surface reaction Cu(CH₃)(ads) + H(ads) → Cu(ads) + CH₄(ads) on Cu(111) | rev-vdW-DF2 (remark: the saddle is only one stage's, and another may be higher; DFT didn't follow the whole path) | Cu-C distance in the transition state (breaking bond): 1.98 Å | C-H distance in the transition state (forming bond): 1.87 Å | magnitude of the transition state's imaginary frequency (rigid slab): 672 cm-1 | net Bader charge on the adsorbate in the transition state: 0.11 e | zero-point correction to the forward barrier: -0.04 eV